At the r2SCAN+rVV10//rev-vdW-DF2 level, the elementary step Al(CH₃)₂Cl* → Al(CH₃)₂* + Cl* on NiAl(110) (Al/Ni termination, Ni precoverage 22.4 nm⁻²) (in-plane cell area 0.94 nm²) (remark: the same calculation in rev-vdW-DF2 missed its lab check on clean surfaces' barriers; the surface itself rearranges; may include the slab's own magnetism; the program warned about an electronic state; the layer rearranges into a higher form than its reference, and a lower one may exist) shows a forward barrier E_a,fwd, referenced to the adsorbed reactant of 0.34 eV.
At the r2SCAN on HSE06 geometries level, Mg on Si's site next to Mg on Si's site in α-quartz SiO2 (space group P3221) (charge -1, spin 1/2, about C1 symmetry, nucleus: Mg with 4 O at 1.83 to 2.25 Å, part of the defect, 2.25 Å from the atom with the most spin) shows a C_Q(²⁵Mg) of 18.7 MHz and a site spin magnetisation (Voronoi-cell integration) of -0.004 electrons.
At the HSE06 on r2SCAN geometries level, an O atom (bonded to 1 In and 2 Ga; 3.86 Å from the defect) at an O vacancy holding two H (charge +2; as one H on metal and a hydroxyl; the missing O was bonded to 1 In and 2 Ga; nearest metals Ga at 1.8 Å, Ga at 1.9 Å, In at 2.3 Å, Ga at 3.1 Å and Ga at 3.3 Å) in amorphous In-Ga oxide (In:Ga = 1:5) (remark: such values missed their lab check; a learned potential made the glass) shows a ¹⁷O quadrupolar coupling constant C_Q of 6.54 MHz.
At the r2SCAN on r2SCAN+rVV10 geometries level, an N atom (in C6H18N3Ti; bonded to 2 C and Ti, and to Ti of the surface; one of 2 alike) of reacted TiCp(NMe2)3 (split into C6H18N3Ti (on Si and Ti) and C5H5 (on Ti)) on pristine (001) facet of C54-type TiSi₂ (surface concentration Γ = 0.64 nm⁻²) (remark: the thin slab distorts; the surface is metastable, as it has a lower form; other products may be lower) shows a ground-state q_Bader(N) of -1.28 e, a Bader charge of N with the core hole (hole charge included) of -1.21 e, an adsorbate Bader electron gain in the core-hole state (overstates charge transfer) of 0.63 and a max–min spread in initial-state N 1s chemical shifts among like atoms of 0.18 eV.
At the PBE0-D3(BJ)/SMD//B3LYP-D4 with no outer waters level, the aqueous-phase reaction [Zr(OH)₂(H₂O)₆]²⁺ + C₉H₇NO → [Zr(C₉H₆NO)(OH)(H₂O)₄]²⁺ + 3 H₂O (ligand, in any protonation state: 8-hydroxyquinolinate) (remark: not checked against measurements, and ωB97M-V/SMD's mean absolute error on binding constants is 9.3 log units) shows a decadic logarithm of K_eq at 25 °C of 9.3.
According to harmonic transition-state theory on RPBE//rev-vdW-DF2, the reaction Zr(CH3)2(Cp)* → Zr(CH3)2* + (Cp)* on Si-terminated ZrSi2(021) (axes c < a < b) (remark: only an estimate, as no saddle converged) has a log10 k_fwd (s⁻¹) at 200 °C of -8.6, a log10 k_fwd (s⁻¹) at 300 °C of -4.8, a log10 k_fwd (s⁻¹) at 400 °C of -2.2 and a log10 of the reverse rate constant in s⁻¹ at 300 °C, per site at unit coverages of 1.9.
According to G0W0@ωB97X-D3(BJ)//ωB97X-D3(BJ), gaseous AsO2(OH) (name: hydroxodioxoarsenic) has an ionisation energy of occupied level 7, counted from the highest, degenerate levels grouped of 17.6 eV.
According to transition-state theory on r2SCAN+rVV10, one Ne atom in a-Ta₂O₅ (at one cell's bottleneck, in a ring of 5 Ta and 5 O atoms, centred 1.72 Å from the nearest atom of the undisturbed glass, closest contact Ne to O 2.23 Å) (remark: not checked against measurements; a learned potential made the glass; the top is approximate, as no saddle converged; uncertain by an order of magnitude or more; a real film may be far more permeable) has a log10(P in mol/m/s/Pa) for the given cell, dilute-gas regime, 25 °C of -37.0, a log10(P in mol/m/s/Pa) for the given cell, dilute-gas regime, 200 °C of -28.5 and a log10(P in mol/m/s/Pa) for the given cell, dilute-gas regime, 400 °C of -24.2.
At the optB86b-vdW on r2SCAN geometries level, substitutional Rh on the N site in Ta₄N₅ (space group I4/m, #87) (most favorable crystallographically distinct site, rich conditions limited only by the pure elements or spontaneous vacancies, no other intermetallics or compounds included) (remark: not checked against measurements) shows a solution energy of Rh under Ta-rich conditions, relative to bulk Rh of 1.09 eV and a solution energy of Rh under N-rich conditions, relative to bulk Rh of 3.13 eV.
At the r2SCAN + T-matrix and Boltzmann transport level, substitutional H on the N site in β-silicon nitride (H_N on the 2c site (3-fold axis), q = -2, relaxed to H_i beside V_N, phonon–carrier scattering neglected, 1e20 cm^-3, directional average) (remark: this method missed its lab check on dopants that give free carriers; this method makes the pure crystal's conductivity far too high) shows a lattice thermal conductivity κ_L at 300 K in the mass-only approximation for defect scattering of 192 W/mK.
According to a mean-field microkinetic model on rev-vdW-DF2 (worse than guessing on published processes), the three-pulse thermal ALD process for HfN with HfI₄ first, H₂ second and NH₃ third on Hf- and N-co-terminated HfN(100) (doses: 10 Pa for 2 s then 100 Pa for 10 s then 100 Pa for 10 s, with 5 s purges) (remark: this model missed its lab check; the model lacks some of a nitride's states, so a lack of growth may be false; no growth of HfN; that may be false, as this functional puts deposition too far uphill) has a net growth per cycle (GPC) of Hf at 100 °C of 0.00 atoms/nm², a net growth per cycle (GPC) of N at 100 °C of 0.023 atoms/nm², a net growth per cycle (GPC) of Hf at 200 °C of 0.00 atoms/nm², a net growth per cycle (GPC) of N at 200 °C of 0.00 atoms/nm², a net growth per cycle (GPC) of Hf at 300 °C of 0.0085 atoms/nm² and a net growth per cycle (GPC) of N at 300 °C of 0.011 atoms/nm².
According to r2SCAN-D4/SMD//B3LYP-D4, H₃PO₄-mediated Si–N bond cleavage in the SiF₃-N(SiH₃)₂ cluster model of SiN_x in water (microsolvated by 2 extra waters, 1 mol/L etchant, associative route) (remark: this method missed its lab check) has a Gibbs free energy of association of the separated reactants into the reactant complex at 25 °C of 23.7 kJ/mol, a Gibbs free energy of the first transition state (Si-O bond formation) relative to the separated reactants at 25 °C of 40.3 kJ/mol, a Gibbs free energy at 25 °C of adduct intermediate Int1 referenced to the infinitely separated reactants of 20.8 kJ/mol, a Gibbs free energy of the second intermediate (adduct) relative to the separated reactants at 25 °C of 17.8 kJ/mol, a ΔG(separated reactants → TS3) at 25 °C with 2 H transfers in TS3 of 20.6 kJ/mol and a relative Gibbs energy of intermediate 3 (adduct, 25 °C, separated reactants = 0) of 11.0 kJ/mol.
According to RPBE//rev-vdW-DF2, CHCCH* on Rh(100) (remark: the same calculation in rev-vdW-DF2 missed its lab check) has a reaction energy of formation from gaseous CH₄ and gaseous H₂ of 3.93 eV.
At the PBEsol ΔSCF on r2SCAN+rVV10 geometries level, a surface In atom (bonded to 3 As, and to Cl of the adsorbate; 0.3 Å below the adsorbate-free surface's top heavy atom) beside the adsorbed product of the step TiCl4 → TiCl3* + Cl* on clean InAs(110) surface (surface concentration Γ = 0.64 nm⁻²) (remark: its lab check passed, but had no case like this; its calibration, in a metal, may not carry over; the product may have lower forms) shows an In 3d5/2 BE (vs. E_vac of the adsorbate-free surface, one-point calibration to experiment) of 449.00 eV.
According to binary-encounter-Bethe (BEB) theory on G0W0 levels//ωB97X-D3(BJ), gaseous MnBr2 (name: manganese dibromide) (remark: not checked against measurements) has a σ_max (total electron-impact ionization) of 11.9 Å² and an E(σ_max) for electron-impact ionization of 65 eV.
At the r2SCAN+rVV10 level, the band of the wag of CH2 bonded to two C (one mode per cell) at the reacting site after the step O-H* + Si(nPr)Cl3 → O-Si(nPr)Cl2* + HCl on hydroxylated monoclinic HfO2(-111), with 2.3 terminal OH and 2.3 bridging OH per nm² (1.3 nm² cell) (remark: the product may have lower forms) shows a proportion of the band due to the named motion of 66 %.
According to r2SCAN ΔSCF on r2SCAN+rVV10 geometries, a surface Ge atom (bonded to 3 Ge, and to N of the adsorbate; 0.7 Å below the adsorbate-free surface's top heavy atom) beside intact adsorbed N2H4 on bare Ge(100), with buckled dimers (p(2×2)) (coverage 0.78 per nm²) (remark: a 3p hole stands in for the 3d one) has a Ge 3d5/2 BE (vs. E_vac of the adsorbate-free surface, one-point calibration to experiment) of 34.16 eV, a Ge 3d5/2 binding energy shift relative to the substrate peak of 0.36 eV, an initial-state contribution to the Ge 3d5/2 core-level shift relative to the substrate peak of 0.20 eV and a final-state component of the Ge 3d5/2 CLS (referenced to the substrate line) of 0.16 eV.
According to BEEF-vdW on rev-vdW-DF2 geometries, an ordered monolayer of the phosphonic acid C4H11O3P (R-PO(OH)2 → RPO3H* + H*, R = butyl, H* on a surface anion) on bare AlN(10-10) (3.24 molecules per nm², 1 per cell) (remark: this kind of calculation missed its lab check; such changes were mostly too negative; protons moved, so the layer isn't quite the equation's product) has a change in work function after coating, taken as the vacuum-level step with band bending neglected of 0.88 eV.
At the DFT-HSE06 level, near-interface N_O plus H in an a-SiO₂/a-InGaZnO₄ stack (6.5 Å deep in a-InGaZnO₄, measured from interface 1) (remark: one site in one model; one charge is only metastable; the glass itself may hold the carrier; the passivant doesn't stay bonded at the defect; includes a wider rearrangement of the stack; an unsure charge correction; this method missed its lab check) shows an ε(+5/+4) − E_VBM, a-InGaZnO₄ of 3.34 eV.
According to r2SCAN-D4//ωB97X-D3(BJ), the gas-phase abstraction channel Co(tmeda)Cl₂ + CH₃ → Co(CH₃N(CH₂)CH₂CH₂N(CH₃)CH₃)Cl₂ + CH₄ (tmeda: tetramethylethylenediamine) (remark: the same calculation in ωB97M-V missed its lab check on transition metals' reaction enthalpies; spin-contaminated) has a ΔH of reaction at 298 K of -108.2 kJ/mol.
At the rev-vdW-DF2 level, the Ir(cod)(Cp)* + O* → Ir(cyclo-CH₂CH₂CHCHCH₂CHCHCH)(Cp)* + OH* step on Ir(100) (cod: 1,5-cyclooctadiene) (remark: this method puts whole depositions too far uphill; an adsorbate's ring lies on the surface, and has nearly left its metal) shows a reaction energy for separately adsorbed reactants and products of -3.35 eV.
At the ωB97M-V/SMD//B3LYP-D4 level, the first transition state in the aqueous cleavage of the Si-O bond of Si(OSiH3)3-OH (a cluster model of SiO2) by NH3 (3 further explicit waters, etchant at 1 mol/L, associative path; at this point: Si-N forms) shows a forming-bond Si–N Wiberg index of 0.18.
According to rev-vdW-DF2, near-surface O diffusion into the Al-terminated Al₃Ta(110) slab (1.4 O nm⁻², initial state: lowest-energy site ≤ 2.15 Å deep, final state: lowest-energy site 2.15–5 Å deep) (remark: not checked against measurements; not the effective barrier, as the route passes a lower minimum that would trap the atom) has an energy of the saddle point relative to the starting site, without zero-point energy of 0.61 eV.
At the r2SCAN+rVV10 level, W at the coincidence interface of Mo(110) with two sheets of graphene (one solute atom per 1.12 nm², matched at 16:22 surface cells, rotated by 6.2°, graphene strained by -0.1% and -2.6%) (remark: not checked against measurements; an idealized interface, with no sites tried inside the graphene) shows a segregation energy at the most stable site, relative to a substitutional site in bulk Mo (negative = favorable segregation) of -0.01 eV.